crystal	case	functional	remark	Ge-H distance at the transition state (a bond that the reaction forms) [Å]	Si-H distance at the transition state (a bond that the reaction breaks) [Å]	Ge-Si distance at the transition state (a bond that the reaction breaks, shortest of 3) [Å]	Ge-Si distance at the transition state (a bond that the reaction breaks, longest of 3) [Å]	lower bound on the transition state's imaginary frequency [cm-1]
(100) surface of Si0.5Ge0.5 in the 2×1 reconstruction with one H at each end of every dimer	etch step (*Si)2(*SiH)GeH → the surface without it + GeH2(g) (GeH2 leaving, with its neighbour's H), at the Ge that starts bonded to H at 1.54, Si at 2.40, Si at 2.41 and Si at 2.44 Å, whose 2.41 Å bond breaks, whose 2.40 Å bond breaks, whose 2.44 Å bond breaks, 1.22 nm² cell	r2SCAN+rVV10	one random arrangement of the alloy; the saddle covers only part of the step	1.95	1.57	2.39	3.06	356